Computed values

Compound & Symmetry & System & Functional & Remark & Result \\
\hline
Se10 Sn4 Ti1 & No. 12 & 2D sheet, 2 ML & LDA & doubtful: the gap is so narrow that the bands may be crossed or inverted & computed E$_{gap}$ 0.02 eV \\
germanium carbide & No. 187 & - & HISS & - & computed E$_{gap}$ 1.62 eV \\
monoclinic Nb$_{6}$C$_{5}$ & - & Bi on the Nb site (Bi$_\text{Nb}$) (site 2 of 2), 1 of 18 replaced & r2SCAN+SOC & - & mean density of states in a window of roughly ±0.4 eV centred on E$_{F}$ 0.320 states/eV per atom \\
SnGe11 & C2 & In substituting for Ge (site 4 of 6), 1 in 22 & r²SCAN & - & energy of substitution 0.55 eV \\
Cu2 O3 Zn1 & No. 59 & (100) slab, film thickness 5.9 Å & WC & - & mean density of states in a window of roughly ±0.2 eV centred on E$_{F}$ 0.782 states/eV per atom \\
ordered Rb$_{0.5}$K$_{0.5}$MgH$_{3}$ & No. 123 & Na on the K site (Na$_\text{K}$), 1 of 4 replaced & HSE06 & - & computed largest eigenvalue gap in the neighborhood of the Fermi level 3.441 eV; computed energy of the lowest unoccupied state relative to the highest occupied state 3.441 eV \\
Ag1 Ba2 O3 & No. 71 & - & MACE-MPA-0 (machine-learned potential) & - & enthalpy of formation -1.94 eV per atom \\
Au1 Cu4 Mg2 Zn2 & No. 44 & - & r²SCAN & - & computed E$_{gap}$ 0.00 eV \\
C2 P1 Sb1 Sc4 & No. 187 & As on the Sb site (As$_\text{Sb}$), 1 of 4 replaced & r2SCAN-L & doubtful: it includes the strain energy of another functional's geometry & energy of substitution -0.08 eV \\
diiridium trisulfide & No. 60 & - & HSE06 & - & computed E$_{gap}$ 1.82 eV \\
Ga2Al6N4Sb3As & Cm & - & r²SCAN & doubtful: it includes the strain energy of another functional's geometry & enthalpy of formation -0.43 eV per atom \\
V2Pd & P4/nmm & (100) surface, 7.4 Å film & r2SCAN+D3(BJ) & doubtful & mean density of states in a window of roughly ±0.2 eV centred on E$_{F}$ 0.788 states/eV per atom; spin polarisation in the vicinity of the Fermi level 28.22 %; largest atomic spin magnetic moment 1.981 Bohr magnetons \\
ordered Hg$_{0.6}$Zn$_{0.4}$Se & No. 8 & Cd on the Hg site (Cd$_\text{Hg}$) (site 2 of 3), 1 of 9 replaced & r²SCAN & - & a-axis lattice constant 13.99 Å; b 4.198 Å; unit cell dimension c 10.34 Å; mean dopant-site bond length (CN = 4) 2.645 Å; volumetric strain based on volume per atom -0.141 % \\
Ga1 Ni1 Y1 & No. 62 & (010) slab, film thickness 8.5 Å & HSE06 & - & computed E$_{gap}$ 0.00 eV \\
RhSn2 & I4/mcm & - & optB88-vdW & - & mean density of states in a window of roughly ±0.4 eV centred on E$_{F}$ 0.389 states/eV per atom \\
As3 Fe2 Ti2 Zr2 & No. 38 & - & HSE06 & - & volume 15.1 Å^3/atom \\
Hf2 Te6 Ti1 & No. 164 & neutral Te monovacancy (V$_\text{Te}$) (site 1 of 3), relative to the pure elements, supercell of 36 atoms & optPBE-vdW & doubtful: it includes the strain energy of another functional's geometry & E$_{f}$ 3.09 eV \\
ordered Ge$_{0.75}$Si$_{0.25}$ & No. 59 & neutral Ge monovacancy (V$_\text{Ge}$) (next to 3 Ge and 1 Si), periodic cell with 32 atoms & r²SCAN & - & average nearest-neighbor outward relaxation at the defect site -0.258 Å; maximum change in position of a host atom 0.379 Å \\
Pt1 S5 Se3 Sn3 & No. 6 & N on the S site (N$_\text{S}$) (site 1 of 5), 1 of 10 replaced & r2SCAN+D3(BJ) & - & total magnetization of the cell 1 Bohr magnetons; largest atomic spin magnetic moment 0.757 Bohr magnetons \\
Cl1 Sb1 Te1 & No. 156 & neutral Te self-interstitial (Te$_\text{i}$), relative to the pure elements, supercell of 27 atoms & TM & doubtful: it includes the strain energy of another functional's geometry & E$_{f}$ 1.45 eV \\
Cu1 Ir2 Mg3 & No. 12 & Au on the Ir site (Au$_\text{Ir}$), 1 of 8 replaced & r²SCAN & - & energy of substitution -0.34 eV \\
Al1 Co1 Cu4 Ru2 & No. 160 & Zn on the Al site (Zn$_\text{Al}$), 1 of 4 replaced & r²SCAN & - & energy of substitution 1.10 eV \\
Cu5 Ru1 & No. 12 & - & PET-OMAD-S (machine-learned potential) & without LO-TO splitting & maximum zone-center phonon frequency (no LO-TO splitting) 259 1/cm \\
Cu2HgGeS3Te & Cm & (010) surface, 11.9 Å film & BEEF-vdW & - & E$_{vac}$ − E$_{VBM}$ 5.68 eV \\
Hf1 Mo1 N1 & No. 129 & - & PBEsol & - & mean density of states in a window of roughly ±0.4 eV centred on E$_{F}$ 0.417 states/eV per atom \\
InGa3N2As2 & Pm & neutral As vacancy (next to 4 Ga), 32-atom cell, from the pure elements & LDA & doubtful: it includes the strain energy of another functional's geometry & E$_{f}$ 1.14 eV \\
Fe6GeSi & P4/mmm & Ru substituting for Fe (next to 8 Fe and 4 Ge), 1 in 24 & r²SCAN & - & mean density of states in a window of roughly ±0.4 eV centred on E$_{F}$ 0.507 states/eV per atom; spin polarisation in the vicinity of the Fermi level -12.07 %; total magnetization of the cell 60.31 Bohr magnetons; largest atomic spin magnetic moment 2.763 Bohr magnetons \\
InSnTe & R-3m & sheet, 1 layer & r2SCAN+D3(BJ) & - & cleavage energy E$_{cl}$ 0.24 J/m² \\
Cu2 Gd1 Si2 & No. 139 & (100) slab, film thickness 4.0 Å & TM & doubtful & mean density of states in a window of roughly ±0.2 eV centred on E$_{F}$ 0.432 states/eV per atom \\
SrAuAs & P63/mmc & neutral As vacancy, 24-atom cell & r²SCAN & - & average nearest-neighbor outward relaxation at the defect site 0.006 Å; maximum change in position of a host atom 0.027 Å \\
TlSe-type In$_{0.5}$Ga$_{0.5}$Te & No. 140 & (100) slab, film thickness 8.3 Å & TM & - & E$_{vac}$ − E$_{VBM}$ 5.18 eV \\
Ga2 Nb1 Ta2 & No. 127 & (100) slab, film thickness 13.7 Å & HSE06 & doubtful: it includes the strain energy of another functional's geometry & specific surface energy 2.94 J/m² \\